Y₅NiGa₂ (Pbam) by DFT-r2SCAN → Bader partial charge averaged over Y sites 1.39 e, Bader partial charge averaged over Ni sites -2.47 e, Bader partial charge averaged over Ga sites -2.23 e
LaFeGeSi (P21/m) by DFT-r2SCAN → electric field gradient V_zz at La 3.03 ×10²¹ V/m², quadrupole asymmetry parameter for lanthanum 0.33, modulus of the lanthanum nuclear quadrupole coupling e²Qq/h 15.1 MHz, highest zero-field quadrupole resonance frequency of the La nuclei 3.19 MHz, electric field gradient V_zz at Fe 3.68 ×10²¹ V/m², quadrupole asymmetry parameter for iron 0.71
HgIn4Br4 (C2/m) by r2SCAN+rVV10 → electron effective mass m* 0.38 m_e
VSb₂Se₄ (C2/m), Sb-121 Mossbauer data by r2SCAN+rVV10 → mean isomer shift δ with respect to InSb -5.93 mm/s